First-principles data

With HSE, we obtain for N on O's site next to Si on Y's site in cubic Y2O3 [Ia-3] (charge +3, spin 1/2, on the Y site with 6 O at a mean 2.28 Å, about C1 symmetry, nucleus: Y with 6 O at 2.17 to 2.66 Å, 3.48 Å from the atom with the most spin) (remark: the isotropic part lacks core polarization) an isotropic ⁸⁹Y hyperfine coupling a of -4.21 MHz and an axial ⁸⁹Y hyperfine coupling b (A∥ = a + 2b) of -0.81 MHz.